{"formula": "Ru6Ta5Ti", "sg": "Immm, orthorhombic", "xc": "r2SCAN", "interband ε2 (0.5 eV)": 52, "interband ε2 (0.75 eV)": 39, "interband ε2 (1 eV)": 37, "interband ε2 (1.25 eV)": 35, "interband ε2 (1.5 eV)": 31, "interband ε2 (2 eV)": 27}
{"formula": "AuBa2Te3", "sg": "Cmcm, orthorhombic", "xc": "r2SCAN+rVV10", "interband ε2 (0.5 eV)": 20, "interband ε2 (0.75 eV)": 16, "interband ε2 (1 eV)": 12, "interband ε2 (1.25 eV)": 5.2, "interband ε2 (1.5 eV)": 1.6, "interband ε2 (2 eV)": 1.5}
{"formula": "BiSc6Te5", "sg": "C2/m", "xc": "r2SCAN+rVV10", "interband ε2 (3 eV)": 7.8, "interband ε2 (5 eV)": 8.9}
{"formula": "Sc3Pd2Al4", "sg": "C2/m", "xc": "r2SCAN", "interband ε2 (3 eV)": 9.1, "interband ε2 (5 eV)": 10}
{"formula": "PtCo3", "sg": "Pmmn, orthorhombic", "xc": "r2SCAN", "interband ε2 (0.5 eV)": 83, "interband ε2 (0.75 eV)": 45, "interband ε2 (1 eV)": 33, "interband ε2 (1.25 eV)": 37, "interband ε2 (1.5 eV)": 43, "interband ε2 (2 eV)": 38}
{"formula": "PaMn2O6", "sg": "I4/mmm, tetragonal", "xc": "r2SCAN+U", "interband ε2 (0.5 eV)": 0.59, "interband ε2 (0.75 eV)": 1.5, "interband ε2 (1 eV)": 0.73, "interband ε2 (1.25 eV)": 0.60, "interband ε2 (1.5 eV)": 0.72, "interband ε2 (2 eV)": 2.8}
{"formula": "ZrMgSc", "sg": "P4/nmm, tetragonal", "xc": "r2SCAN", "interband ε2 (3 eV)": 15, "interband ε2 (5 eV)": 3.6}
{"formula": "Rh5MoMg2B2", "sg": "P4/mbm, tetragonal", "xc": "r2SCAN", "interband ε2 (0.5 eV)": 55, "interband ε2 (0.75 eV)": 37, "interband ε2 (1 eV)": 34, "interband ε2 (1.25 eV)": 27, "interband ε2 (1.5 eV)": 21, "interband ε2 (2 eV)": 19}
{"formula": "Zr3NbC4", "sg": "R-3m", "xc": "r2SCAN", "interband ε2 (0.5 eV)": 41, "interband ε2 (0.75 eV)": 20, "interband ε2 (1 eV)": 13, "interband ε2 (1.25 eV)": 10, "interband ε2 (1.5 eV)": 9.8, "interband ε2 (2 eV)": 13}
{"formula": "Al5Ti", "sg": "P6322, hexagonal", "xc": "r2SCAN", "interband ε2 (0.5 eV)": 107, "interband ε2 (0.75 eV)": 69, "interband ε2 (1 eV)": 48, "interband ε2 (1.25 eV)": 47, "interband ε2 (1.5 eV)": 38, "interband ε2 (2 eV)": 28}
{"formula": "Al5Ga2Mg4", "sg": "P2/m, monoclinic", "xc": "r2SCAN", "interband ε2 (3 eV)": 9.1, "interband ε2 (5 eV)": 1.9}
{"formula": "AlZn4Pd3La2", "sg": "P-4m2, tetragonal", "xc": "r2SCAN", "interband ε2 (0.5 eV)": 101, "interband ε2 (0.75 eV)": 56, "interband ε2 (1 eV)": 38, "interband ε2 (1.25 eV)": 32, "interband ε2 (1.5 eV)": 19, "interband ε2 (2 eV)": 12}
{"formula": "Sc4NCl6", "sg": "Pbam, orthorhombic", "xc": "r2SCAN", "interband ε2 (3 eV)": 2.6, "interband ε2 (5 eV)": 1.3}
{"formula": "ZnPtY", "sg": "Pnma, orthorhombic", "xc": "r2SCAN", "interband ε2 (3 eV)": 10, "interband ε2 (5 eV)": 6.1}
{"formula": "Co2LaSi4", "sg": "Pnma, orthorhombic", "xc": "r2SCAN", "interband ε2 (0.5 eV)": 30, "interband ε2 (0.75 eV)": 23, "interband ε2 (1 eV)": 22, "interband ε2 (1.25 eV)": 23, "interband ε2 (1.5 eV)": 22, "interband ε2 (2 eV)": 24}
{"formula": "Al4MgLa", "sg": "P6/mmm, hexagonal", "xc": "r2SCAN", "interband ε2 (0.5 eV)": 71, "interband ε2 (0.75 eV)": 66, "interband ε2 (1 eV)": 65, "interband ε2 (1.25 eV)": 41, "interband ε2 (1.5 eV)": 33, "interband ε2 (2 eV)": 24}